DFT results

GFN1-xTB (tight binding) gives CuAg6 (space group R-3m, No. 166) (under 10 GPa) a volume of 17.1 Å³/atom.